Simulation summary

aqueous hydrolysis of the Si-O bond of Si(OH)₂-O in the ring Si(OH)₂O(SiH₂O) (a cluster model of strained SiO₂), +3 explicit H2O, pure H2O, associative | ωB97M-V/SMD//B3LYP-D4 (remark: this method missed its lab check; no saddle was found, so a constrained structure stands in for it) | ΔE(TS3, Si–O cleavage) relative to isolated reactants: -29.4 kJ mol⁻¹
interstitial H in amorphous InGaZnO4 (cooled at 270 K/ps), 168-atom sample no. 1 | HISS + transition-state theory with r2SCAN prefactors (remark: a learned potential made the glass; the activation energy is too high, to judge by measurements) | log10 of the diffusion pre-exponential factor D0 in cm²/s, charge state +1, 100 to 400 °C: -0.8
substitutional hydrogen on an oxygen site, H_O, in amorphous indium tin zinc oxide (In:Sn:Zn = 4:1:1), q = +1, d(H–Zn) = 1.73, 1.86 Å, d(H–In) = 1.88 Å, nearest H···O = 2.62 Å | r2SCAN (remark: a learned potential made the glass; this method's wavenumbers just missed their lab check) | ω_max of H (harmonic): 1440 cm-1 | Bader charge on H: -0.44 e
gaseous GeMe3(NEt2), name: (diethylamino)trimethylgermane | binary-encounter-Bethe (BEB) theory on G0W0 levels//ωB97X-D3(BJ) (remark: this method missed its lab check) | maximum of the total ionization cross section σ_ion(E) for electron collisions: 28.1 Å²
tetragonal BaTiO₃(001) thin film (space group P4mm) with platinum (001) top and bottom electrodes shorted together, 17 cation planes thick, ending in TiO2, fcc Pt strained to fit the film, abrupt single-domain model, with Nb in place of all the outermost cations at its top interface, polarized toward the top interface, reached by spontaneous reversal from the opposite polarity | RPBE on r2SCAN+rVV10 geometries (remark: the same calculation in HSE06 missed its lab check) | electron Schottky barrier height with polarization pointing away from the interface: 0.34 eV | conduction-band offset from the electrode Fermi level (P toward the interface): 0.55 eV | hole Schottky barrier height with polarization pointing away from the interface: 1.57 eV | p-type Schottky barrier with polarisation pointing towards the interface: 1.37 eV
diamond cubic silicon (#227), substitutional nitrogen atom complexed with a substitutional tin atom, total magnetization (μB): 1 for q = 0, 0 for q = -1 | DD-r2SCAN (remark: from an extrapolated curve; such barriers missed their lab check, and real ones can be far lower) | classical activation energy for hole capture at charge -1, from the CC diagram: 0.42 eV
gaseous Mg(EtCp)F, name: (ethylcyclopentadienyl)fluoromagnesium | ωB97M-V//ωB97X-D3(BJ) | C 2p contribution to the orbital from which the electron is removed in vertical ionisation: 94 % | rms radius of the hole orbital for vertical ionization: 1.8 angstrom
pristine (111) facet of Ir, ordered monolayer of the amine C4H11N (R-NH2 → RNH2*, R = butyl), areal density 4.49 nm⁻², 2-molecule supercell | optB88-vdW on rev-vdW-DF2 geometries (remark: not checked against measurements; noisy by about 0.05 eV) | work function of the bare surface: 5.77 eV
five-coordinate site of GaF₃(011̄2), ligand transfer F* + BCl3 → Cl* + BFCl2, which hands Cl to a top Ga atom (originally bonded to 5 F; already with 2 Cl in place of as many F), 2.01 nm² supercell | r2SCAN+rVV10 (remark: this method missed its lab check on barriers; a higher saddle may lie on the way; other bonds change too; the saddle covers only part of the step) | activation energy of the reverse reaction, measured from the adsorbed products: 1.74 eV
InP (indium phosphide) (#216), substitutional Si on the In site at the P core of the Lomer edge dislocation, Burgers vector 1/2⟨110⟩, line along ⟨110⟩, glide plane (001), core structure: 5/7 ring, one defect per 16.7 Å of line | r2SCAN (remark: this method missed its lab check in Si; includes the potential of a charged line, which depends on the cell; the crystal between the cell's cores is strongly sheared) | defect–dislocation binding energy for q = +1, positive for attraction: 0.82 eV
adsorbate-free rutile SnO₂(110), etch step NF3(g) → 2 F (each on 1 Sn) + NF (on 1 O) (NF3 breaking its N-F bond), cell area 1.29 nm² | RPBE//r2SCAN+rVV10 (remark: not checked against measurements; sensitive to the slab's thickness) | ΔE_ads prior to reaction (< 0 when bound): 0.15 eV | ΔE (separated reactants → product): -2.63 eV
Ti_Zr in TiN(111)/o-Hf₀.₅Zr₀.₅O₂/TiN(111) (O excess of 5.6 nm⁻²), at interface 2, 3.0 Å from the electrode's outer plane, bonded to 6 O, 6.3×10¹³ per cm² | LAK (remark: one site in one model) | defect-induced gain in Bader electrons of the electrode: -0.41 | Bader charge on Ti: 2.02 e
bixbyite In2O3 (Ia-3), Tc on In's site, on the In site with 6 O neighbours at a mean 2.19 Å, net spin 2 μB at charge +2 and 3 μB at charge +1, in a metastable form at charge +1 | DD-r2SCAN (remark: such values missed their lab check) | Franck–Condon relaxation energy in charge state +2 after a vertical transition from charge state +1: 1.12 eV | SHR in charge state +2, from the geometry of charge state +1: 26 | effective harmonic phonon energy of the q = +2 potential energy curve in the +2/+1 configuration coordinate diagram: 40 meV | Franck–Condon relaxation energy in charge state +1 after a vertical transition from charge state +2: 1.28 eV | SHR in charge state +1, from the geometry of charge state +2: 30 | effective harmonic phonon energy of the q = +1 potential energy curve in the +2/+1 configuration coordinate diagram: 39 meV
the reaction CH3C(CH)(CH3)NH2* → CH3C(C)(CH3)NH2* + H* on W(110) | RPBE//rev-vdW-DF2 (remark: not checked against measurements) | reaction energy with each species adsorbed separately: -0.77 eV
bare alpha-Al₂O₃ (0001), Si atom (in C2H6ClSi; bonded to 2 C and Cl, and to O of the surface) of reacted SiMe2Cl2 (split into C2H6ClSi (on O) and Cl (on Al)), adsorption density 0.73 nm⁻² | PBEsol ΔSCF on r2SCAN+rVV10 geometries (remark: its lab check passed, but had no case like this; other products may be lower) | BE(Si 2p3/2) relative to E_vac of the surface prior to adsorption (single-line experimental calibration): 106.77 eV
individual Ir atom on the (100) surface of Nb | transition-state theory on r2SCAN+rVV10 (remark: this method missed its lab check on barriers; the prefactor is assumed, and may be tenfold off) | atomic exchange rate per path, adatom with surface atom, at 25 °C: 4.3e-13 s⁻¹ | atomic exchange rate per path, adatom with surface atom, at 100 °C: 4e-08 s⁻¹ | atomic exchange rate per path, adatom with surface atom, at 250 °C: 0.019 s⁻¹ | atomic exchange rate per path, adatom with surface atom, at 400 °C: 26 s⁻¹